{"compound": "PuTa2Ru3", "space_group": "P-3m1", "method": "r²SCAN", "mass per unit volume [g cm⁻³]": 14.28, "energy relative to competing phases [meV per atom]": 158, "cohesive energy E_c [eV atom⁻¹]": 6.58, "electronic density of states at the Fermi level N(E_F) [per eV per atom]": 0.89}
{"compound": "Ba2Sn", "space_group": "Pnma", "method": "HSE06", "calculated energy gap [eV]": 0.37}
{"compound": "ZnTc2O8", "space_group": "P-3m1", "method": "rev-vdW-DF2", "cell volume per atom [Å3/atom]": 16.0}
{"compound": "YCuTeS", "space_group": "P21/c", "method": "r2SCAN+rVV10", "mass per unit volume [g cm⁻³]": 6.06, "energy relative to competing phases [meV per atom]": 17, "cohesive energy E_c [eV atom⁻¹]": 4.88}
{"compound": "ScTaC", "space_group": "P3m1", "system": "(01-11)-oriented surface", "method": "r2SCAN+rVV10", "specific surface energy [J/m²]": 2.11}
{"compound": "antifluorite Li2Se", "method": "r²SCAN", "formation enthalpy [eV atom⁻¹]": -1.43, "expt.": "formation enthalpy = -96 kcal/mol (298 K)"}
{"compound": "Sb2TeSe2", "space_group": "R3m", "method": "G0W0 from r2SCAN (with r2SCAN's spin-orbit coupling added)", "calculated direct QP gap (G₀W₀+SOC) [eV]": 0.28, "calculated G₀W₀+SOC gap difference E_g(direct) − E_g(fundamental) [eV]": 0.00}
{"compound": "PbPa15N16", "space_group": "Im-3m", "system": "treated as non-magnetic", "method": "r²SCAN", "cell volume per atom [Å3/atom]": 15.3}
{"compound": "LaMgAuP2", "space_group": "P3m1", "method": "r²SCAN", "cell volume per atom [Å3/atom]": 21.8}
{"compound": "Li4Fe3GaO8", "space_group": "R-3m", "method": "r2SCAN+U+rVV10", "total magnetic moment per atom [μB/atom]": 0.00}
{"compound": "Nd3BiO6", "space_group": "R-3", "system": "(21-34)-oriented surface", "method": "r²SCAN", "specific surface energy [J/m²]": 0.91}
{"compound": "ordered Mg0.25Zn0.75O", "space_group": "Cm", "method": "r²SCAN", "compression modulus [GPa]": 143}